Q: What does ωB97X-D3(BJ) give for the gas-phase reaction Hf(CH3)2Cp2 + cyclo[CH2SiH2CH2SiH2] → Hf(CH2SiH2CH2SiH2CH3)(CH3)Cp2 (second reactant: a molecular model of a carbosilane ring of two Si; surface modeled: a low-k organosilicate)?
A: The ΔrS(298 K, 1 bar) is -170.0 J/(mol K) and the ZPE contribution to the enthalpy of reaction is 8.8 kJ/mol.

Task: estimate the a collision-limit estimate on ωB97M-V//PBE0-D3(BJ) result for the gas-phase reaction In(OAc)3 → In(OAc)2 + OAc (remark: not checked against measurements).
Answer: log10 of an upper bound on the high-pressure rate constant in s⁻¹ at 200 °C -25.5, log10 of an upper bound on the high-pressure rate constant in s⁻¹ at 300 °C -17.6 and log10 of an upper bound on the high-pressure rate constant in s⁻¹ at 400 °C -12.0

Task: estimate the HSE06 on r²SCAN geometries result for an In atom (bonded to 4 O; 3.14 Å from the defect) at an O vacancy holding one H (charge +1; as H on metal; the missing O was bonded to 2 In and 2 Ga; nearest metals Ga at 1.8 Å, In at 2.1 Å, Ga at 2.3 Å, In at 2.5 Å and In at 3.6 Å) in a-InGaZnO4 model prepared by cooling at 270 K/ps (remark: such values missed their lab check, which had only other elements; a learned potential made the glass).
Answer: QCC C_Q for In-115 179 MHz

Q: What does transition-state theory on r²SCAN-D4//PBE0-D3(BJ) give for the gas-phase reaction SnMe3(NMe2) → SnHMe3 + MeN=CH2 (remark: not checked against measurements)?
A: The log10 of the high-pressure-limit rate constant in s⁻¹ at 200 °C is -12.9, the log10 of the high-pressure-limit rate constant in s⁻¹ at 300 °C is -8.3 and the log10 of the high-pressure-limit rate constant in s⁻¹ at 400 °C is -5.1.

Task: estimate the PBEsol ΔSCF on r²SCAN+rVV10 geometries result for an O atom (in C2H4O2; bonded to H and C) of reacted acetic acid (inserted into a surface Si-Si bond) on Si(100)-(2×1), with one F on each dimer atom (coverage 0.85 per nm²) (remark: not checked against measurements; other products may be lower).
Answer: O 1s core-electron binding energy shift (ΔCEBE) relative to the O with bonded neighbours H and C in AcOH vapour -1.01 eV

Q: What does PBEsol ΔSCF on r²SCAN+rVV10 geometries give for a surface C atom (bonded to 3 H, and to Xe of the adsorbate; 2.0 Å above the adsorbate-free surface's top heavy atom) beside reacted XeF2 (split into CH3FXe (with CH3 from the slab, with no bond to the surface) and F (on Si)) on CH3-terminated α-cristobalite SiO2(101) (4.9 Si-CH3/nm²) (coverage 0.61 per nm²) (remark: its lab check passed, but had no case like this; other products may be lower)?
A: The C 1s core ionization energy (relative to the vacuum level of the surface with no adsorbate, calibrated using one experimental peak) is 290.42 eV.

Q: What does r2SCAN give for Si(Hf) in m-HfO2 (net spin 0 μB at charge 0 and 1 μB at charge -1, in a metastable form at charge 0) (remark: one vibration describes it poorly; the host also self-traps holes; such values missed their lab check)?
A: The emission FWHM at 0 K for hole capture in charge state -1 is 0.42 eV.

Q: What does HSE06 give for a near-interface N vacancy in SiO2/Si3N4 (4.6 Å into the amorphous Si3N4 from interface 1, at a site bonded to 3 Si) (remark: one site in one model; shallow levels aren't counted)?
A: The preferred charge state for a Fermi level at the valence band top of amorphous Si3N4 is 2 e and the stable charge state with the Fermi level at the conduction band minimum of a-Si3N4 is -3 e.

Task: estimate the ωB97M-V//ωB97X-D3(BJ) result for the gas-phase dissociation BMeF2 → BMeF + F (remark: not checked against measurements).
Answer: D_0 7.44 eV

Q: What does r2SCAN give for H_i in a-Ga-Zn-O (Ga:Zn = 1:1) (charge -1, with H bonded to Zn at 1.66 Å, Zn at 1.88 Å, and 2.56 Å from the nearest O) (remark: a learned potential made the glass; this method's wavenumbers just missed their lab check)?
A: The ω_max of H (harmonic) is 1426 cm^-1 and the Bader charge of H is -0.45 e.

Task: estimate the HSE06 on r²SCAN+rVV10 geometries result for S(O) substitutional point defect at the 180° domain wall with (010) wall plane in FE orthorhombic Pca2_1 Hf0.5Zr0.5O2 (with the tetragonal pattern reversed and the polar layers in register, which is locally Pbca, cations ordered in planes that alternate along c, charge 0, defect at (0.25, 0.75, 0.25) of the non-polar parent's cell, 3-fold O site, one defect per 53 Å² of wall, wall moving with oxygen crossing the cation plane) (remark: not checked against measurements).
Answer: activation energy of the single wall step that crosses the defect, taken in the easier direction 0.772 eV, ΔE‡ of the domain-wall step through the defect, harder direction 0.781 eV, Ea for domain-wall motion past the defect (overall, easy direction) 0.925 eV, overall migration barrier of the domain wall past the defect in the harder direction 0.926 eV and clean-wall barrier for an equal wall area 0.849 eV

Q: What does HSE06 (relaxed in HSE06) give for interstitial H in amorphous In-Ga-Zn oxide (In:Ga:Zn = 1:3:2) (32 sampled sites that can trap electrons, Fermi level at the conduction band minimum) (remark: a learned potential made the glass)?
A: The proportion of sites with equilibrium charge state +1 is 100 %.